Calculated properties

crystal & symmetry & system & functional & remark & result \\
\hline
InAlPAs & R3m & +1% biaxial strain in the (0001) plane & GFN1-xTB (tight binding) & - & strain energy 1.648 meV atom⁻¹; average in-plane normal stress (+ tensile, − compressive) 1.129 GPa \\
Si4C3Ge & P3m1, trigonal & - & LDA & - & N(E) within ~0.2 eV of E_F 0.216 states/eV per atom \\
K2GeAs2 & Ibam, orthorhombic & +3% (001) biaxial strain & PBEsol & - & hole effective mass (harmonic mean over directions) 0.976 m0; strain energy 6.743 meV atom⁻¹; average in-plane normal stress (+ tensile, − compressive) 1.243 GPa \\
InAlO3 & R32, rhombohedral & - & PBEsol & - & lowest optical phonon frequency at Γ (imaginary shown as negative) 149.2 cm^-1 \\
Hf3Se5Te & - & two-dimensional crystal, ε_biax = -1.2% in plane & PW91 & - & electron affinity 5.01 eV \\
WHfSi2 & P-6m2, hexagonal & in the unit cell of WTiSi2 & PBE & - & mean nearest-neighbor separation 2.565 Å; average of the 12 shortest interatomic distances from the Hf site 2.832 Å \\
Pt3NiSi4 & Cmc21 & -3% biaxial strain in the (001) plane, other dimensions held & PBEsol & - & calculated energy gap 0.00 eV \\
BeCdSi2P4 & I-4, tetragonal & pressure: 4 GPa & PBE & - & volume per atom 18.3 Å³/atom \\
InTaC2 & P63mc, hexagonal & - & PBE & - & volume per atom 15.7 Å³/atom \\
CoPt & Pm-3m, cubic & - & PBE & doubtful: the cell is unstable against strain in DFT & c11 117.4 GPa; c12 252.7 GPa; c44 122.8 GPa \\
SnGeSb4Te8 & P2/m, monoclinic & - & HSE06@PBE & doubtful: the step to a band edge, which was taken from another method's bands, may not hold here & calculated minimum direct band gap 0.420 eV \\
LiAlBr4 & Cmmm & - & LDA & - & effective mass of electrons 0.31 m0 \\